Simulation summary

the gas-phase abstraction Ti(CH3)2Cp2 + H → Ti(CH2)(CH3)Cp2 + H2 was studied in ωB97X-D3(BJ), where its R_C–H (reacting bond in reactant 1) equals 1.10 Å, its BO_Mayer(C–H) of the reacting bond in reactant 1 equals 0.91, its Hirshfeld partial charge on the Ti atom of the first reactant equals 0.34 e and its q_Hirshfeld(C) at the reaction site in the first reactant equals -0.28 e.

Within r2SCAN+rVV10//rev-vdW-DF2, Cu(hfac)(cod)* → Cu(cyclo[CCH2CH2CHCHCH2CH2CH])(hfac)* + H* on Al-terminated θ-CuAl2(001) at 3.8 C2H5 per nm² precoverage (1.83 nm² cell, cod: 1,5-cyclooctadiene, hfac: hexafluoroacetylacetonate) (remark: the same calculation in rev-vdW-DF2 missed its lab check on clean surfaces' barriers; the barrier may be too high, as the path starts above the reactants' lowest state; the surface itself rearranges; the layer rearranges into a higher form than its reference, and a lower one may exist; the clean surface was searched harder than the layer; it binds differently on the clean surface) is found to have a change in transition-state energy from the clean surface, with both energies relative to the gas of 0.58 eV.